triclinic Al1 Ga10 P12 Sb1 (P1, no. 1) / revPBE (remark: doubtful: it includes the strain energy of another functional's geometry) / ΔE$_{mix}$ vs. Cm Ga$_5$AlP$_6$ and Cm Ga$_5$SbP$_6$ 12.90 meV atom⁻¹